We ran DFT (PBEsol) on Hf4Ni4Si5Ge3 in Cm and found that its energy of formation is -0.61 eV per atom. We ran EAM (force field) on Co2AgAl in P3m1 and found that its volume is 14.0 Å³ per atom. We ran PET-MAD-S 1.6 (machine-learned potential) on Mo₂TaN₃ in P3̄1m and found that its volume is 10.3 Å³ per atom. When PtLaMg₂ in Cmcm is calculated with mBEEF, the calculated band gap is 0.00 eV. We ran r2SCAN meta-GGA on the (110) surface of Y3Rh2In in P4/mmm (9.5 Å film) and found that its mean distance to the nearest neighbour is 2.909 Å, its distance between the film's outermost nuclei is 7.492 Å and its shortest distance between two atoms is 2.730 Å. We ran r2SCAN meta-GGA on a (010) slab of Sn₂AuNi in Pmmn (slab thickness = 9.0 Å) and found that its surface energy is 0.75 J/m². When substitutional Li on the Au site in Sn₃Ag₇Au₂ in Amm2 (1 of 6 replaced) is calculated with HSE06 hybrid DFT, the substitution energy is -0.64 eV. When a (100) slab of Hf₆C₃N₂O in C2/m (slab thickness = 13.7 Å) is calculated with r2SCAN meta-GGA, the density of states within about 0.2 eV of the Fermi level is 0.223 states/eV per atom. We ran DSH on substitutional Ca on the Rb site in RbTe in Pbam (1 of 16 replaced) (remark: doubtful) and found that its calculated widest gap near the Fermi level is 1.872 eV. When tungsten monoboride in C2/c is calculated with rev-vdW-DF2, the density of states within about 0.4 eV of the Fermi level is 0.381 states/eV per atom. When a (100) slab of InPtMg₂Sr in I4mm (slab thickness = 13.1 Å) is calculated with HSE06 hybrid DFT (remark: doubtful: it includes the strain energy of another functional's geometry), the surface energy is 0.77 J/m². When a neutral P-on-Se antisite (6-fold site) in Zr5P2Se4 in C2/m (33-atom cell, from the pure elements) is calculated with HSE06+D3(BJ) (remark: doubtful: it includes the strain energy of another functional's geometry), the defect formation energy is 0.07 eV. We ran HSE06 hybrid DFT on a neutral vacancy on the In sublattice (site 6 of 6) in ordered In₀.₇₅Al₀.₂₅N in Pm (calculated in a cell of 32 atoms) and found that its calculated widest gap near the Fermi level is 1.016 eV, its calculated gap between filled and empty levels is 1.016 eV, its net spin moment of the cell is 3 μB and its largest spin moment on one atom is 0.747 μB. When a (110) slab of Hf₂ScCaN₄ in Imma (slab thickness = 6.9 Å) is calculated with r2SCAN meta-GGA, the density of states within about 0.2 eV of the Fermi level is 0.220 states/eV per atom. We ran HSE06+D3(BJ) on GaInSe₃ in P2₁/m and found that its calculated widest gap near the Fermi level is 1.193 eV and its calculated gap between filled and empty levels is 1.193 eV. We ran WC on LaY5SbAs5 in P1 (remark: doubtful: it includes the strain energy of another functional's geometry) and found that its energy of mixing from LaY5Sb6 and LaY5As6 in the C2/m structure is 14.75 meV/atom.